Calculated properties

| Crystal | Symmetry | measured | Functional | E_coh (DMC) [eV/atom] |
|---|---|---|---|---|
| MgB₂C₆ | P2₁/c, No. 14 | - | diffusion Monte Carlo on cohesion (with LDA's fixed nodes) | 6.65 |
| B₄C (boron carbide) | Cm, No. 8 | B4C (rhombohedral, R-3m): cohesive energy = 6.36 eV per atom (atomization energy from thermochemical data at 298 K) | diffusion Monte Carlo on cohesion (with LDA's fixed nodes) | 6.48 |
| SrC2 | Pa-3 | - | diffusion Monte Carlo on cohesion (with LDA's fixed nodes) | 5.74 |
| NiAs-type magnesium sulphide | - | MgS (Fm-3m): cohesive energy = 4 eV per atom (from formation heats) | diffusion Monte Carlo on cohesion (with LDA's fixed nodes) | 3.90 |
| BaMg₂Sb₂ | P3̄m1, No. 164 | - | diffusion Monte Carlo on cohesion (with LDA's fixed nodes) | 2.97 |
| B3PS2 | R3m | - | diffusion Monte Carlo on cohesion (with LDA's fixed nodes) | 5.03 |
| rutile-type zirconium dioxide | - | ZrO2 (P21/c): cohesive energy = 7.59 eV per atom (atomization enthalpy at 298 K, from measured heats, thermochemical cycle) | diffusion Monte Carlo on cohesion (with LDA's fixed nodes) | 7.60 |
| SrMgF₄ (strontium magnesium fluoride) | Cmc2₁, No. 36 | - | diffusion Monte Carlo on cohesion (with LDA's fixed nodes) | 5.16 |
| Be₃P₂ (beryllium phosphide) | Ia3̄, No. 206 | - | diffusion Monte Carlo on cohesion (with LDA's fixed nodes) | 3.63 |
| BrF₅ (bromine pentafluoride) | P2₁/c, No. 14 | - | diffusion Monte Carlo on cohesion (with LDA's fixed nodes) | 1.72 |
| Be₆SiC₄ | P4̄m2, No. 115 | - | diffusion Monte Carlo on cohesion (with LDA's fixed nodes) | 5.20 |
| B₃O₃N | P6₃/mmc, No. 194 | - | diffusion Monte Carlo on cohesion (with LDA's fixed nodes) | 6.62 |
| Mg₂OF₂ | R3̄m, No. 166 | - | diffusion Monte Carlo on cohesion (with LDA's fixed nodes) | 4.95 |
| fluorite-type strontium chloride | - | cohesive energy = 295.9 kcal/mol | diffusion Monte Carlo on cohesion (with LDA's fixed nodes) | 4.38 |
| Ca3N2 | R-3c | - | diffusion Monte Carlo on cohesion (with LDA's fixed nodes) | 3.89 |
| MoBe4C3 | P63/mmc | - | diffusion Monte Carlo on cohesion (with LDA's fixed nodes) | 5.52 |
| Ca₅As₈ | C2/m, No. 12 | - | diffusion Monte Carlo on cohesion (with LDA's fixed nodes) | 3.43 |
| Y2Zr5O10N2 | P-1 | - | diffusion Monte Carlo on cohesion (with LDA's fixed nodes) | 7.52 |
| BaSiF₆ (barium fluorosilicate) | R3̄m, No. 166 | - | diffusion Monte Carlo on cohesion (with LDA's fixed nodes) | 5.41 |
| Cs₄PH₂I₃ | Fmm2, No. 42 | - | diffusion Monte Carlo on cohesion (with LDA's fixed nodes) | 2.78 |
| Ca2C2Te | R-3m | - | diffusion Monte Carlo on cohesion (with LDA's fixed nodes) | 5.11 |
| cubic potassium cesium antimonide | - | - | diffusion Monte Carlo on cohesion (with LDA's fixed nodes) | 1.87 |
| Be₁₅SiB₂C₆ | P4̄m2, No. 115 | - | diffusion Monte Carlo on cohesion (with LDA's fixed nodes) | 4.87 |
| spinel MgSc2Se4 | Fd-3m | - | diffusion Monte Carlo on cohesion (with LDA's fixed nodes) | 4.58 |